Task: estimate the MACE-MPA-0 (machine-learned potential) result for a two-dimensional crystal of HfSTe (-0.5% biaxial strain in its plane).
Answer: energy relative to the unstrained cell 0.411 meV/atom and mean in-plane stress, positive in tension -0.313 N/m

Task: estimate the PET-MAD-S 1.6 (machine-learned potential) result for CoNi2Si6 (Immm) (-1% uniaxial strain along [010]).
Answer: energy relative to the unstrained cell 0.696 meV/atom and uniaxial stress, positive in tension -1.799 GPa

Task: estimate the SevenNet-l3i5 (machine-learned potential) result for BeZnO2 (Pmn2_1) (-3% biaxial strain in the (001) plane).
Answer: energy relative to the unstrained cell 17.80 meV/atom and mean in-plane stress, positive in tension -10.55 GPa

Task: estimate the r2SCAN meta-GGA result for ZrCoBi (F-43m) (-1.5% uniaxial strain along [001]).
Answer: energy relative to the unstrained cell 3.434 meV/atom and uniaxial stress, positive in tension -3.700 GPa

Q: What does PET-OMAD-S+D3(BJ) (machine-learned potential) give for WMo2Si6 (C222) (-2.4% uniaxial strain along [001], other dimensions held)?
A: The energy relative to the unstrained cell is 9.966 meV/atom and the uniaxial stress, positive in tension is -10.81 GPa.

Task: estimate the PBE+D3(BJ) result for a two-dimensional crystal of antimony(III) telluride (+1.5% biaxial strain in its plane).
Answer: energy relative to the unstrained cell 3.291 meV/atom and mean in-plane stress, positive in tension 1.131 N/m

Q: What does PET-OMat-S (machine-learned potential) give for CuPt-ordered In0.5Ga0.5As (R3m) (+2.4% biaxial strain in the (0001) plane)?
A: The energy relative to the unstrained cell is 10.54 meV/atom and the mean in-plane stress, positive in tension is 2.554 GPa.

Task: estimate the PW91 result for Sn2Ge5Si5 (P1) (+1.5% shear strain between [010] and [001]).
Answer: energy relative to the unstrained cell 0.614 meV/atom and shear stress 0.515 GPa